| Crystal | Space group | Case | Method | Remark | Lowest optical phonon at the zone centre (negative if imaginary) [cm⁻¹] |
|---|---|---|---|---|---|
| thallium scandium cadmium fluoride TlScCdF6 | P312, No. 149 | at the lattice parameters of CsScCdF6 | PET-MAD-S 1.6 (machine-learned potential) | - | 34.75 |
| Pb2CdSnS4 | R-3m | - | DFT-LDA | - | 44.37 |
| calcium manganese phosphide CaMn2P2 | P-3m1, No. 164 | uniaxial strain ε = -1.5% along [0001] | HSE06 hybrid DFT | doubtful | 125.9 |
| Sn4SSeTe2 | R3m, No. 160 | ε_biax = +1.2% in the (11-20) plane | GGA-PBEsol | - | -30.54 |